Computed values

With GGA-PBE, we obtain for a neutral Se-on-Pd antisite in PdSe2 (Pa-3) (24-atom cell, Pd-rich) an energy of formation of 2.36 eV.

Calculations on neutral V_As (site 1 of 3) in NaH2As3O9 (P-1, no. 2) (simulation box of 30 atoms) with GGA-PBEsol yield an average nearest-neighbor outward relaxation at the defect site of -0.428 Å and a largest displacement of a host atom of 1.599 Å.

With PBE+D3(BJ), we obtain for a two-dimensional crystal of AgGaBr4 (C2/m, no. 12) (layer number N = 1) a hole effective mass mh* harmonically averaged over directions of 0.926 m_0.

With Stillinger-Weber (force field), we obtain for the (11-20) surface of wurtzite GaN (P63mc) (8.0 Å film) a surface energy σ of 2.42 J m⁻².

With GGA-PBE, we obtain for the (010) NbVO5 surface (Cm, no. 8) (5.6-Å-thick slab) a mean NN distance of 1.733 Å, a separation of the film's two opposite outermost atomic planes of 5.505 Å and a minimum atomic pair distance r_min of 1.587 Å.

With GGA-PBEsol, we obtain for neutral Tl_i in Tl3ClBr2 (P-6m2, no. 187) (24-atom supercell, -2.4% in-plane biaxial strain, (0001)-oriented in the ordered crystal's frame) (remark: doubtful) a total magnetization of the cell of 0.333 μ_B and a largest local magnetic moment (spin contribution) of 0.094 μ_B.

With PW91, we obtain for the (111) L12 Ag3Au surface (Pm-3m, no. 221) (4.8-Å-thick slab) a WF of 4.88 eV.

With r2SCAN meta-GGA, we obtain for C_N (site 2 of 3) in TaNb3PN3 (Pm, no. 6) (1 out of 12) an average DOS within approximately ±0.4 eV of the Fermi level of 0.239 states/eV per atom.